First-principles data

La12Ni6Bi (space group Im-3) was studied in DFT-r2SCAN, where its principal component of the electric field gradient at the lanthanum site equals -5.80 ×10²¹ V/m², its La quadrupolar asymmetry parameter η_Q equals 0.24, its magnitude of the La quadrupole coupling constant equals 28.9 MHz, its highest NQR transition frequency for La equals 6.16 MHz, its principal component of the electric field gradient at the nickel site equals 7.15 ×10²¹ V/m² and its Ni quadrupolar asymmetry parameter η_Q equals 0.49.